TiRh2Ge2 (space group I4/mmm, tetragonal) ((001) in-plane biaxial strain of +3%, no out-of-plane cell relaxation) was studied in PBEsol, where its N(E) within ~0.2 eV of EF equals 0.688 states/eV per atom, its elastic strain energy equals 30.28 meV per atom and its average in-plane stress (tensile positive) equals 9.535 GPa.
HfZrNb2Si2 (space group I4mm) was studied in HSE06, where its mean atomic volume equals 17.8 A^3/atom.
Within optB88-vdW, NbO (space group Pm-3m, cubic) is found to have a calculated E_gap of 0.00 eV. When it is measured, the band gap is 0 eV (NaCl type, a metal, no gap).
Ni2SnSb (space group R-3m, rhombohedral) was studied in PBEsol, where its compression modulus equals 109 GPa.